Computed values

We ran r²SCAN+SOC on V₈Ir(100) surface (#139) (8.9 Å film) and found that its DOS within ~0.2 eV of E_F is 1.151 states/eV per atom. We ran DFT-r2SCAN on the (110) surface of Ta4W3Mo4 (C2/m) (4.4 Å film) and found that its DOS within ~0.2 eV of E_F is 1.027 states/eV per atom. When the (001) surface of YNiGe2 (Cmcm) (4.1 Å film) is calculated with HSE03, the DOS within ~0.2 eV of E_F is 0.599 states/eV per atom. We ran DFT-HSE06 on a (110) slab of CoPt₅ (about 8 Å thick ({100} on the underlying cubic axes), with Fe for the outermost Co) and found that its DOS within ~0.2 eV of E_F is 0.462 states/eV per atom, its spin polarization near E_F is -10.07 % and its largest atomic spin magnetic moment is 3.741 μB. When NbNiGe(010) surface (#62) (7.5 Å film) is calculated with DFT-r2SCAN, the DOS within ~0.2 eV of E_F is 0.844 states/eV per atom. We ran N12 on PdAuSnSb (P3m1) and found that its DOS within ~0.2 eV of E_F is 0.397 states/eV per atom and its average Fermi velocity is 8.778 10⁵ m/s. When the (110) surface of Ti5Co4Cu (P4/mmm) (8.3 Å film) is calculated with DFT (LDA), the DOS within ~0.2 eV of E_F is 1.103 states/eV per atom and the largest atomic spin magnetic moment is 0.010 μB. We ran BLYP on MgHfZrZn (P4mm) and found that its DOS within ~0.2 eV of E_F is 0.777 states/eV per atom and its average Fermi velocity is 3.377 10⁵ m/s. We ran rVV10 on a sheet of V2CrS6 (C2/m) (1 layer) and found that its DOS within ~0.2 eV of E_F is 0.495 states/eV per atom, its spin polarization near E_F is -44.38 % and its largest atomic spin magnetic moment is 2.051 μB. When Ta₂Mn(001) surface (#139) (4.8 Å film) is calculated with HSE03, the DOS within ~0.2 eV of E_F is 0.857 states/eV per atom, the spin polarization near E_F is 13.76 % and the largest atomic spin magnetic moment is 1.154 μB. We ran DFT-r2SCAN on CuGaAl(100) surface (#129) (10.2 Å film) (remark: doubtful) and found that its DOS within ~0.2 eV of E_F is 0.271 states/eV per atom. When PtBi₂Se(112̄0) surface (#166) (5.9 Å film) is calculated with DFT-HSE06, the DOS within ~0.2 eV of E_F is 0.410 states/eV per atom.